First-principles data

Calculations on a surface Ir atom (bonded to 9 Ir, and to O of the adsorbate; 0.1 Å above the adsorbate-free surface's top heavy atom; one of 2 alike) beside intact adsorbed HCHO on pristine Ir(111) (coverage 0.98 per nm²) with r2SCAN+rVV10 (remark: at best metastable, as a reacted form is lower) yield a shortest Ir-Ir bond distance of 2.67 Å, a longest Ir-Ir bond distance of 2.78 Å and an Ir–O(ads) bond length of 2.16 Å.